First-principles data

r2SCAN gives an O atom (bonded to 1 In, 1 Ga and 1 Zn; 2.95 Å from the defect) at interstitial H (charge -1; as H on metal; nearest metals Ga at 1.6 Å, In at 2.5 Å, In at 2.5 Å, Zn at 2.6 Å and Ga at 2.6 Å) in amorphous InGaZnO4 of low density (5.53 g/cm³) (remark: not checked against measurements; a learned potential made the glass; usually not the lowest form at this charge; without the cell's charged background, about 0.2 eV higher per unit of positive charge; with the core hole its sign may differ) an initial-state O 1s binding-energy shift (relative to its element's mean in the defect-free film) of -0.36 eV and an initial-state O 1s binding-energy shift (relative to the same atom without the defect) of -0.11 eV. r2SCAN gives an O atom (bonded to 2 In and 2 Zn; 3.19 Å from the defect) at an O vacancy holding two H (charge 0; as two H on metals; the missing O was bonded to 3 In; nearest metals In at 2.0 Å, In at 2.3 Å, In at 2.8 Å, Zn at 3.5 Å and Zn at 3.6 Å) in amorphous In-Zn-O with In:Zn = 1:5 (remark: not checked against measurements; a learned potential made the glass; with the core hole its sign may differ) an initial-state O 1s binding-energy shift (relative to its element's mean in the defect-free film) of 0.15 eV and an initial-state O 1s binding-energy shift (relative to the same atom without the defect) of 0.07 eV. r2SCAN predicts that an O atom (bonded to 1 In and 2 Ga; 2.70 Å from the defect) at interstitial H (charge -1; as H on metal; nearest metals Ga at 1.6 Å, Ga at 2.1 Å, Zn at 2.9 Å, Ga at 3.2 Å and Ga at 3.2 Å) in amorphous mixed oxide of indium, gallium and zinc in the atomic proportions 2:1:2 (remark: not checked against measurements; a learned potential made the glass; usually not the lowest form at this charge; without the cell's charged background, about 0.2 eV higher per unit of positive charge; with the core hole its sign may differ) has an initial-state O 1s binding-energy shift (relative to its element's mean in the defect-free film) of -0.02 eV and an initial-state O 1s binding-energy shift (relative to the same atom without the defect) of -0.18 eV. r2SCAN gives an O atom (bonded to 1 In and 3 Zn; 3.72 Å from the defect) at interstitial H (charge -1; as H on metal; nearest metals Zn at 1.7 Å, In at 1.9 Å, Zn at 2.6 Å, Zn at 2.8 Å and Zn at 3.2 Å) in amorphous In-Zn-O with In:Zn = 1:3 (remark: not checked against measurements; a learned potential made the glass; usually not the lowest form at this charge; without the cell's charged background, about 0.2 eV higher per unit of positive charge; with the core hole its sign may differ) an initial-state O 1s binding-energy shift (relative to its element's mean in the defect-free film) of 0.03 eV and an initial-state O 1s binding-energy shift (relative to the same atom without the defect) of -0.01 eV. r2SCAN gives an O atom (bonded to 1 In and 2 Ga; 2.79 Å from the defect) at interstitial H (charge -1; as H on metal; nearest metals Ga at 1.6 Å, Ga at 2.0 Å, Ga at 2.4 Å, In at 3.1 Å and Ga at 3.2 Å) in amorphous In-Ga oxide (In:Ga = 1:5) (remark: not checked against measurements; a learned potential made the glass; usually not the lowest form at this charge; without the cell's charged background, about 0.2 eV higher per unit of positive charge; with the core hole its sign may differ) an initial-state O 1s binding-energy shift (relative to its element's mean in the defect-free film) of -0.93 eV and an initial-state O 1s binding-energy shift (relative to the same atom without the defect) of -0.08 eV. r2SCAN gives an O atom (bonded to 2 In, 1 Ga and 1 Zn; 3.00 Å from the defect) at an O vacancy holding two H (charge +2; as one H on metal and a hydroxyl; the missing O was bonded to 3 In and 1 Ga; nearest metals Ga at 1.7 Å, In at 2.3 Å, In at 2.6 Å, In at 2.9 Å and In at 3.3 Å) in amorphous mixed oxide of indium, gallium and zinc in the atomic proportions 3:1:1 (remark: not checked against measurements; a learned potential made the glass; without the cell's charged background, about 0.2 eV higher per unit of positive charge; with the core hole its sign may differ) an initial-state O 1s binding-energy shift (relative to its element's mean in the defect-free film) of 0.69 eV and an initial-state O 1s binding-energy shift (relative to the same atom without the defect) of 0.06 eV. r2SCAN predicts that an O atom (bonded to 4 In; 2.95 Å from the defect) at an O vacancy (charge 0; the missing O was bonded to 3 In; nearest metals In at 1.4 Å, In at 2.1 Å, In at 2.4 Å, In at 3.3 Å and In at 3.3 Å) in amorphous In-Zn-O with In:Zn = 2:1 (remark: not checked against measurements; a learned potential made the glass; with the core hole its sign may differ) has an initial-state O 1s binding-energy shift (relative to its element's mean in the defect-free film) of 0.34 eV and an initial-state O 1s binding-energy shift (relative to the same atom without the defect) of 0.12 eV. r2SCAN gives an O atom (bonded to 3 In; 2.73 Å from the defect) at interstitial H (charge -1; as a hydroxyl; nearest metals Zn at 2.3 Å, In at 2.4 Å, In at 2.7 Å, In at 2.8 Å and In at 3.0 Å) in amorphous mixed oxide of indium, gallium and zinc in the atomic proportions 3:1:2 (remark: not checked against measurements; a learned potential made the glass; metals trap two of the electrons, and in HSE06 such forms are almost never as stable as charge +1; includes a lasting rearrangement of the glass; without the cell's charged background, about 0.2 eV higher per unit of positive charge; with the core hole its sign may differ) an initial-state O 1s binding-energy shift (relative to its element's mean in the defect-free film) of 0.07 eV and an initial-state O 1s binding-energy shift (relative to the same atom without the defect) of 0.32 eV. r2SCAN gives an O atom (bonded to 3 Ga; 2.59 Å from the defect) at an O vacancy (charge 0; the missing O was bonded to 1 Ga and 2 Zn; nearest metals Zn at 1.3 Å, Ga at 1.8 Å, Zn at 2.8 Å, Ga at 3.0 Å and Zn at 3.1 Å) in amorphous Ga-Zn-O with Ga:Zn = 2:1 (remark: not checked against measurements; a learned potential made the glass; includes a lasting rearrangement of the glass; with the core hole its sign may differ) an initial-state O 1s binding-energy shift (relative to its element's mean in the defect-free film) of -1.09 eV and an initial-state O 1s binding-energy shift (relative to the same atom without the defect) of -0.46 eV. r2SCAN predicts that an O atom (neighbours Ga at 1.83 Å (which has 4 O), Zn at 1.98 Å (4 O), In at 2.14 Å (5 O)) in amorphous mixed oxide of indium, gallium and zinc in the atomic proportions 1:1:4 (melt-quench model no. 3, without defects) (remark: not checked against measurements; a learned potential made the glass) has an initial-state O 1s binding-energy shift (relative to its element's mean in the defect-free film) of -0.21 eV. r2SCAN gives an O atom (bonded to 1 In, 1 Ga and 2 Zn; 2.99 Å from the defect) at an O vacancy (charge 0; the missing O was bonded to 1 In, 2 Ga and 1 Zn; nearest metals Ga at 1.7 Å, Ga at 1.7 Å, Zn at 1.8 Å, In at 2.7 Å and Ga at 3.2 Å) in amorphous mixed oxide of indium, gallium and zinc in the atomic proportions 1:3:6 (remark: not checked against measurements; a learned potential made the glass; with the core hole its sign may differ) an initial-state O 1s binding-energy shift (relative to its element's mean in the defect-free film) of 0.72 eV and an initial-state O 1s binding-energy shift (relative to the same atom without the defect) of 0.04 eV. r2SCAN predicts that an O atom (neighbours Zn at 1.98 Å (which has 4 O), Zn at 1.99 Å (4 O), In at 2.12 Å (6 O), In at 2.38 Å (6 O)) in amorphous In-Zn oxide (In:Zn = 1:1) (defect-free, quenched sample 3) (remark: not checked against measurements; a learned potential made the glass) has an initial-state O 1s binding-energy shift (relative to its element's mean in the defect-free film) of 0.01 eV. r2SCAN gives an O atom (bonded to 2 In and 1 Ga; 2.70 Å from the defect) at an O vacancy (charge +2; the missing O was bonded to 2 In and 1 Ga; nearest metals In at 2.4 Å, In at 2.5 Å, Ga at 3.0 Å, In at 3.2 Å and Ga at 3.4 Å) in amorphous In-Ga-O with In:Ga = 3:1 (remark: not checked against measurements; a learned potential made the glass; without the cell's charged background, about 0.2 eV higher per unit of positive charge; with the core hole its sign may differ) an initial-state O 1s binding-energy shift (relative to its element's mean in the defect-free film) of -0.17 eV and an initial-state O 1s binding-energy shift (relative to the same atom without the defect) of 0.05 eV. r2SCAN predicts that an O atom (bonded to 3 In; 3.62 Å from the defect) at interstitial H (charge -1; as H on metal; nearest metals In at 1.7 Å, In at 2.4 Å, In at 3.1 Å, Zn at 3.3 Å and Zn at 3.6 Å) in amorphous mixed oxide of indium, gallium and zinc in the atomic proportions 4:2:3 (remark: not checked against measurements; a learned potential made the glass; usually not the lowest form at this charge; without the cell's charged background, about 0.2 eV higher per unit of positive charge; with the core hole its sign may differ) has an initial-state O 1s binding-energy shift (relative to its element's mean in the defect-free film) of 0.40 eV and an initial-state O 1s binding-energy shift (relative to the same atom without the defect) of 0.04 eV. r2SCAN predicts that an O atom (neighbours Ga at 1.85 Å (which has 4 O), Ga at 1.87 Å (4 O), In at 2.13 Å (5 O)) in amorphous mixed oxide of indium, gallium and zinc in the atomic proportions 1:3:2 (melt-quench model no. 7, without defects) (remark: not checked against measurements; a learned potential made the glass) has an initial-state O 1s binding-energy shift (relative to its element's mean in the defect-free film) of 0.32 eV. r2SCAN gives an O atom (bonded to 2 In and 1 Ga; 3.77 Å from the defect) at interstitial H (charge +1; as a hydroxyl; nearest metals In at 2.5 Å, In at 2.6 Å, Ga at 2.6 Å, In at 2.6 Å and In at 2.7 Å) in amorphous In-Ga-O with In:Ga = 2:1 (remark: not checked against measurements; a learned potential made the glass; without the cell's charged background, about 0.2 eV higher per unit of positive charge; with the core hole its sign may differ) an initial-state O 1s binding-energy shift (relative to its element's mean in the defect-free film) of -0.09 eV and an initial-state O 1s binding-energy shift (relative to the same atom without the defect) of 0.28 eV.